Calculated properties

With DFT (r2SCAN), we obtain for Cu2BaH4 [Cc, #9] a hole effective mass at 14° from the c* axis of 0.75 m_e, a m* of holes at 14° from the a-axis of 0.97 m_e and a hole mass along the b-axis of 2.4 m_e.
Calculations on Ni5Te2O12 [C2, #5] with r2SCAN+U yield a hole eff. mass (a direction) of 3.1 m_e and a hole mass along the b-axis of 17 m_e.